Simulation summary

- Pd_5 cluster adsorbed on Al(111): r²SCAN+rVV10 (remark: this method missed its lab check; reactions weren't searched for, so a lower one may exist) ΔE (surface-bond-breaking vs lowest-energy intact configuration) -1.16 eV